crystal, symmetry, case, method, average volume per atom [Å3/atom]
tetragonal Pb4SnTe5, I4/mmm, -, PBE, 34.8
half-Heusler ScNiBi, F-43m, -, LDA, 19.0
orthorhombic PdNi6, Immm, -0.8% isotropic strain within the (010) plane, PET-OMat-S (machine-learned potential), 11.4
AgInSSe, I212121, -, PBE, 27.0
monoclinic GeSi2N4, Pm, +2.4% isotropic strain within the (001) plane, PBEsol, 11.4
rhombohedral Al2PAs, R3m, -, r²SCAN, 21.7
cubic Sn7C, P-43m, -1.5% isotropic strain within the (001) plane, GFN1-xTB (tight binding), 28.1
monoclinic Si6Ge3CSn2, Cm, -1.5% isotropic strain within the (001) plane, r²SCAN, 20.6